Computed values

rev-vdW-DF2 run on N2 on PF3/Ir(111) at a precoverage of 2.9 PF3/nm², cell cross-section 1.03 nm^2 (remark: this method missed its lab check on clean surfaces) finished: adsorption energy (negative if bound) = -0.62 eV, change in adsorption energy from the clean surface (positive if weaker) = 0.00 eV
rev-vdW-DF2 run on RuCl2(CO)3 on Ru(0001) with 10.1 preadsorbed O atoms per nm², cell cross-section 1.59 nm^2 (remark: this method missed its lab check on clean surfaces) finished: adsorption energy (negative if bound) = -2.53 eV
RPBE//rev-vdW-DF2 run on RhCl(PF3)2 on CH3/Rh(211) at a precoverage of 7.9 CH3/nm², cell cross-section 1.78 nm^2 (remark: the same calculation in rev-vdW-DF2 missed its lab check on clean surfaces; the layer rearranges into a higher form than its reference, and a lower one may exist; a pose with a barely broken bond is lower; an adsorbed state may be short-lived; the search may have missed a lower arrangement of the layer) finished: adsorption energy (negative if bound) = 2.61 eV
r²SCAN+rVV10//rev-vdW-DF2 run on N2H4 on CH2CHCHCH2/Mo(110) at a precoverage of 1.8 CH2CHCHCH2/nm², cell cross-section 1.12 nm^2 (remark: the same calculation in rev-vdW-DF2 missed its lab check on clean surfaces; the layer has a lower arrangement that the search missed) finished: adsorption energy (negative if bound) = -1.50 eV, change in adsorption energy from the clean surface (positive if weaker) = 0.38 eV